Computed values

LDA gives Nb7Sn (space group No. 139) (ε_biax = +1.2% in the (110) plane) a density of states N(E) averaged over approximately E_F ± 0.2 eV of 1.227 states/eV per atom. r2SCAN predicts that Sc5Ag4Cd (space group No. 123) (keeping the Sc5Ag4In lattice) has a density of states N(E) averaged over approximately E_F ± 0.2 eV of 0.753 states/eV per atom. LDA gives SrCd3Ga2 (space group No. 191) (keeping the SrAg3Ga2 lattice) a density of states N(E) averaged over approximately E_F ± 0.2 eV of 0.280 states/eV per atom. LDA gives UPt2Sn (space group No. 194) (+2.4% (0001) biaxial strain, out-of-plane dimension fixed) a density of states N(E) averaged over approximately E_F ± 0.2 eV of 1.712 states/eV per atom, a spin polarization around the Fermi energy of 42.83 %, a maximum local spin moment of 1.101 μ_B, a strain energy of 24.34 meV/atom and a mean in-plane stress σ_∥ (positive = tensile) of 7.338 GPa. PBEsol gives Ti3Fe4Sn (space group P4/mmm) (on the lattice of Ti3Fe4Ga) a density of states N(E) averaged over approximately E_F ± 0.2 eV of 0.378 states/eV per atom. LDA predicts that CsRbBi3 (space group No. 69) (keeping the CsKBi3 lattice) has a density of states N(E) averaged over approximately E_F ± 0.2 eV of 0.298 states/eV per atom. r2SCAN gives Co3Pt3Cu (space group Cm) a density of states N(E) averaged over approximately E_F ± 0.2 eV of 0.730 states/eV per atom, a spin polarization around the Fermi energy of -59.92 % and a maximum local spin moment of 2.087 μ_B. TM gives CaNi2Al (space group No. 123) a density of states N(E) averaged over approximately E_F ± 0.2 eV of 0.568 states/eV per atom. r2SCAN predicts that CaAg6Ge2 (space group P4/mmm) (on the lattice of CaAg6Sn2) has a density of states N(E) averaged over approximately E_F ± 0.2 eV of 0.271 states/eV per atom, a Hill shear modulus of 16.52 GPa, an E_VRH of 43.95 GPa, a C11 of 75.34 GPa, a C13 of 35.79 GPa and a C33 of 70.25 GPa. r2SCAN gives Ag3Au3O4 (space group R-3m) a density of states N(E) averaged over approximately E_F ± 0.2 eV of 0.695 states/eV per atom. HSE06 gives Pd3Cu3Au2 (space group No. 65) (ε_biax = +2% in the (001) plane) a density of states N(E) averaged over approximately E_F ± 0.2 eV of 0.234 states/eV per atom. OFR2 predicts that CrIr3 (space group No. 221) (shear strain of +1.5% between the [110] and [001] directions) has a density of states N(E) averaged over approximately E_F ± 0.2 eV of 0.705 states/eV per atom, an average band velocity magnitude at E_F of 5.794 10⁵ m/s, a spin polarization around the Fermi energy of 40.34 %, a maximum local spin moment of 1.924 μ_B, a strain energy of 2.681 meV/atom and a shear stress component of 4.184 GPa.